Simulation summary

HSE06 on r2SCAN+rVV10 geometries run on polar orthorhombic (Pca2_1) ZrO2, Ca on 3.12% of cation sites, compensating O vacancies on 1.56% of O sites, uncompensated O vacancies on 1.56% of O sites, zero pressure, single Zr31CaO62 SQS realization, lowest switching path found with all atoms free to move independently, 32 f.u. (remark: not checked against measurements; a path that begins at a vacancy wasn't tried) finished: switching barrier = 30.1 meV per formula unit